Computed values

## TiV2Cu (F-43m)
SevenNet-0 (machine-learned potential) results
Hill shear modulus: 28.67 GPa
Young's modulus (Voigt–Reuss–Hill average): 80.70 GPa
second-order elastic constant C11: 188.8 GPa
second-order elastic constant C12: 123.1 GPa
second-order elastic constant C44: 26.19 GPa
ν_VRH: 0.407